formula; symmetry; system; method; remark; result
MoNiGeSi; P21/m; -; DFT (PBEsol); -; density of states within about 0.2 eV of the Fermi level 0.447 states/eV per atom
AgLiTa2O6; Cmmm; at 2 GPa; DFT (PBE); -; hole mass (harmonic mean over directions) 0.878 m_e
CoAg3; Pmm2; -; WC; -; "density of states within about 0.2 eV of the Fermi level 0.975 states/eV per atom; mean Fermi velocity 2.623 10⁵ m/s; spin polarisation near the Fermi level -71.23 %; largest spin moment on one atom 1.693 μB"
GeIn2STe3; -; sheet, on the lattice of GeAs2STe3; DFT (LDA); -; "mean distance to the nearest neighbour 2.741 Å; height between the outermost atoms 10.26 Å; mean distance from the In site to its 6 nearest neighbours 2.848 Å"
NiCoGe4; R-3m; -; DFT (LDA); -; energy of formation -0.15 eV/atom
B2NAs; P-4m2; +1% biaxial strain in the (110) plane; DFT (LDA); -; "energy relative to the unstrained cell 2.556 meV/atom; mean in-plane stress, positive in tension 4.572 GPa"
Al2Ga2PSb3; P-4m2; -; hybrid DFT (HSE06); -; theoretical smallest direct gap 1.384 eV
MnV2O6; C2/m; at 8 GPa; DFT (LDA); -; volume 9.7 Å³/atom
KVOSe; Pmm2; -; DFT (r2SCAN); -; "density of states within about 0.2 eV of the Fermi level 0.257 states/eV per atom; mean Fermi velocity 3.128 10⁵ m/s; spin polarisation near the Fermi level 99.85 %; largest spin moment on one atom 1.945 μB"
HfSi2O6; C222; +2% uniaxial strain along [010]; DFT (PBE); -; mean electron mass 0.60 m_e
V2SnCGe2; I-4m2; -; PET-OMAD-S (machine-learned potential); "doubtful: it relaxed to a cell whose proportions differ from the given one's by over 8%; without LO-TO splitting"; top optical phonon 737 cm-1
SnSi7C8; P3m1; -1.2% biaxial strain in the (0001) plane; GFN1-xTB (tight binding); -; volume 11.3 Å³/atom